RbLaTiS4 (space group P21/m); r²SCAN+rVV10; energy above hull (E_hull): 12 meV atom⁻¹; E_coh per atom: 5.10 eV/atom; density: 3.41 g/cc
monoclinic GeSeS (space group #14); r²SCAN+rVV10 shifted to the HSE06 gap; photon energy at which the direct absorption coefficient reaches 1 μm⁻¹: 2.95 eV; calculated absorption onset energy minus bandgap: 0.34 eV; photon energy at which the direct absorption coefficient reaches 10 μm⁻¹: 3.38 eV; α_direct at λ = 589 nm: 0.00 per μm; ideal solar cell efficiency η (thickness L = 0.5 μm, direct absorption): 4.4 %
Ti2BiS (space group R3m); r2SCAN meta-GGA; L* value: 77; CIE a*: 4; b*: 3; CIELAB chroma: 5
orthorhombic Ni₂AlO₅B (space group #55); r²SCAN+U; electron DOS effective mass: 11 m0; electron effective density of states (Nc) at 300 K: 9.6e+20 cm⁻³; energy difference from the first conduction band to the next with the same spin: 0.19 eV; valence-band hole effective mass: 3.3 m0; density of states effective mass of holes: 8.7 m0; valence-band effective DOS at 300 K: 6.4e+20 cm⁻³
monoclinic Sc₄SbSe₂S (space group #10); r2SCAN meta-GGA; real permittivity ε′ at 633 nm: 0.81; imaginary permittivity ε″ at 633 nm: 6.6
CaRu2Al9 (space group P6/mmm); r2SCAN meta-GGA; R(450 nm): 56 %; R(550 nm): 56 %; R(633 nm): 54 %; R(650 nm): 54 %
rhombohedral Zr₂Te₃ (space group #148); HSE06 hybrid DFT; calculated electronic band gap Eg with SOC included: 0.00 eV
orthorhombic Nb₂Ta₂TiB₆ (space group #65); r2SCAN meta-GGA; mean atomic volume: 10.6 Å^3/atom
In2VBr4 (space group Pbam); r²SCAN+U+rVV10; normalized first moment of the occupied Br 4p projected density of states about the VBM: -3.49 eV
hexagonal AlCo₃Sc₂ (space group #194); r2SCAN meta-GGA; logarithmic volume derivative of the magnetic moment: 1.43; hydrostatic bulk modulus: 120 GPa
monoclinic La₅Sb₂ (space group #15); r²SCAN+rVV10; DOS(EF) (with SOC): 0.73 per eV per atom
RbFe(CO3)2 (space group R-3); r²SCAN+U shifted to the HSE06 gap; refractive index extrapolated to infinite wavelength: 1.73; optical dielectric constant: 2.99; 589 nm refractive index: 1.78; birefringence Δn at long wavelengths: 0.220; optical anisotropy Δn (589 nm): 0.248; V-number: 18